DFT results

| Compound | Space group | Theory | Remark | Mixing energy relative to HfO2 and SiO2 in the P42/mnm structure [meV per atom] |
|---|---|---|---|---|
| tetragonal HfSiO4 | I41md | MACE-MPA-0 (machine-learned potential) | doubtful: the cell and its end members may not have kept one structure | 150.4 |